Simulation summary

gaseous GeH2(OMe), name: dihydrido(methoxo)germanium by binary-encounter-Bethe (BEB) theory on Hartree-Fock orbitals with an ωB97M-V threshold (remark: not checked against measurements) -> maximum total EI cross section 8.33 Å², electron kinetic energy at the ionisation cross-section peak (E_peak) 73 eV
gaseous HfO(OH)2, name: dihydroxooxohafnium by binary-encounter-Bethe (BEB) theory on Hartree-Fock orbitals with an ωB97M-V threshold (remark: not checked against measurements; Hartree-Fock's electronic state may differ from DFT's) -> maximum total EI cross section 9.41 Å², electron kinetic energy at the ionisation cross-section peak (E_peak) 89 eV
gaseous PdBr, name: palladium monobromide by binary-encounter-Bethe (BEB) theory on Hartree-Fock orbitals with an ωB97M-V threshold (remark: not checked against measurements; its ionization threshold is unsure; Hartree-Fock's electronic state may differ from DFT's) -> maximum total EI cross section 10.1 Å², electron kinetic energy at the ionisation cross-section peak (E_peak) 64 eV
gaseous PHMe, name: hydrido(methyl)phosphorus by binary-encounter-Bethe (BEB) theory on Hartree-Fock orbitals with an ωB97M-V threshold (remark: not checked against measurements) -> maximum total EI cross section 7.18 Å², electron kinetic energy at the ionisation cross-section peak (E_peak) 64 eV
gaseous ZrH2F, name: fluorodihydridozirconium by binary-encounter-Bethe (BEB) theory on Hartree-Fock orbitals with an ωB97M-V threshold (remark: not checked against measurements; Hartree-Fock's electronic state may differ from DFT's) -> maximum total EI cross section 6.48 Å², electron kinetic energy at the ionisation cross-section peak (E_peak) 73 eV
gaseous TiCl3(OMe), name: trichloro(methoxo)titanium by binary-encounter-Bethe (BEB) theory on Hartree-Fock orbitals with an ωB97M-V threshold (remark: not checked against measurements; Hartree-Fock's electronic state may differ from DFT's) -> maximum total EI cross section 15.7 Å², electron kinetic energy at the ionisation cross-section peak (E_peak) 78 eV
gaseous Fe(C4H6)(CO)3, name: (butadiene)tricarbonyliron by binary-encounter-Bethe (BEB) theory on Hartree-Fock orbitals with an ωB97M-V threshold (remark: not checked against measurements; Hartree-Fock's electronic state may differ from DFT's) -> maximum total EI cross section 19.1 Å², electron kinetic energy at the ionisation cross-section peak (E_peak) 92 eV
gaseous SiH(NiPr2), name: (diisopropylamido)hydridosilicon by binary-encounter-Bethe (BEB) theory on Hartree-Fock orbitals with an ωB97M-V threshold (remark: not checked against measurements) -> maximum total EI cross section 21.5 Å², electron kinetic energy at the ionisation cross-section peak (E_peak) 72 eV
gaseous SiF3Br, name: bromotrifluorosilane by binary-encounter-Bethe (BEB) theory on Hartree-Fock orbitals with an ωB97M-V threshold (remark: not checked against measurements; its ionization threshold is unsure) -> maximum total EI cross section 8.12 Å², electron kinetic energy at the ionisation cross-section peak (E_peak) 92 eV
gaseous HfCp(OH)2, name: (cyclopentadienyl)dihydroxohafnium by binary-encounter-Bethe (BEB) theory on Hartree-Fock orbitals with an ωB97M-V threshold (remark: not checked against measurements; Hartree-Fock's electronic state may differ from DFT's) -> maximum total EI cross section 18.8 Å², electron kinetic energy at the ionisation cross-section peak (E_peak) 76 eV
gaseous WCl(OH), name: chloro(hydroxo)tungsten by binary-encounter-Bethe (BEB) theory on Hartree-Fock orbitals with an ωB97M-V threshold (remark: not checked against measurements; Hartree-Fock's electronic state may differ from DFT's; a ground state's spin is unsure) -> maximum total EI cross section 9.88 Å², electron kinetic energy at the ionisation cross-section peak (E_peak) 72 eV
gaseous AlBr3(NCMe), name: (acetonitrile)tribromoaluminium by binary-encounter-Bethe (BEB) theory on Hartree-Fock orbitals with an ωB97M-V threshold (remark: not checked against measurements) -> maximum total EI cross section 20.5 Å², electron kinetic energy at the ionisation cross-section peak (E_peak) 64 eV
gaseous GaBr3(NCMe), name: (acetonitrile)tribromogallium by binary-encounter-Bethe (BEB) theory on Hartree-Fock orbitals with an ωB97M-V threshold (remark: not checked against measurements) -> maximum total EI cross section 20.3 Å², electron kinetic energy at the ionisation cross-section peak (E_peak) 67 eV
gaseous B(vinyl)3, name: trivinylborane by binary-encounter-Bethe (BEB) theory on Hartree-Fock orbitals with an ωB97M-V threshold (remark: not checked against measurements) -> maximum total EI cross section 16.2 Å², electron kinetic energy at the ionisation cross-section peak (E_peak) 72 eV
gaseous SF3Br, name: bromotrifluorosulfur by binary-encounter-Bethe (BEB) theory on Hartree-Fock orbitals with an ωB97M-V threshold (remark: not checked against measurements) -> maximum total EI cross section 8.82 Å², electron kinetic energy at the ionisation cross-section peak (E_peak) 94 eV
gaseous TeH(SiMe3), name: hydrido(trimethylsilyl)tellurium by binary-encounter-Bethe (BEB) theory on Hartree-Fock orbitals with an ωB97M-V threshold (remark: not checked against measurements) -> maximum total EI cross section 17.6 Å², electron kinetic energy at the ionisation cross-section peak (E_peak) 63 eV